DFT results

| Formula | Space group | Case | Theory | Remark | Result |
|---|---|---|---|---|---|
| BaSrLaTaO6 | Cm | - | r2SCAN+D3(BJ) | doubtful | orientationally averaged effective hole mass (harmonic average) 3.217 mₑ |
| MgZn2O3 | I4/mmm | +1.5% isotropic strain within the (001) plane | PBEsol on HSE06 bands + SOC | - | direction-averaged μe at 300 K 278.8 cm²/Vs; electron mobility μn (avg. in strained plane, T = 300 K) 278.1 cm²/Vs; μe at 300 K (⊥ strained plane) 280.1 cm²/Vs |
| δ′-NbN | - | uniaxial strain ε = +1.6% along [0001] | r2SCAN meta-GGA | without LO-TO splitting | highest-frequency Γ mode without LO–TO splitting 647 cm-1 |
| HfRhPdAg | Pmmm | - | DFT (PBEsol) | - | computed electronic band gap 0.00 eV |
| Pd4InGaAl4 | C2/m | - | DFT (PBEsol) | - | density of states within about 0.2 eV of the Fermi energy 0.257 states/eV per atom |
| La2Co4Sb3As | Amm2 | - | r2SCAN+rVV10 | - | volume 19.4 A^3/atom |
| La6MoO12 | R-3 | +1.5% isotropic strain within the (10-10) plane | DFT (PBEsol) | - | volume 15.9 A^3/atom |
| SrLaAsS | R3m | +3.6% shear strain between [11-20] and [0001] | DFT (PBEsol) | - | strain energy 4.984 meV atom⁻¹; shear stress 1.591 GPa |